{"formula": "monoclinic Nb₄Mo₈IrRh₃", "sg": "Cm", "case": "-3% (001) biaxial strain", "xc": "r²SCAN", "density of states within about 0.4 eV of the Fermi level [states/eV per atom]": 0.982, "energy relative to the unstrained cell [meV/atom]": 50.01, "mean in-plane stress, positive in tension [GPa]": -17.62}
{"formula": "tetragonal BaCdAsF", "sg": "P4/nmm", "xc": "PBEsol+D3(BJ)", "volume [Å³ per atom]": 21.8}
{"formula": "monoclinic Pb₂S₃", "sg": "C2/c", "xc": "M06-SX", "calculated smallest direct gap [eV]": 1.757}
{"formula": "tetragonal SrMoAsO₂", "sg": "P4/mmm", "xc": "PBEsol+DMFT", "largest lasting moment of a d shell in the paramagnet [μB]": 0.197, "largest instantaneous moment of a d shell [μB]": 1.735, "mass enhancement of the quasiparticles": 1.161}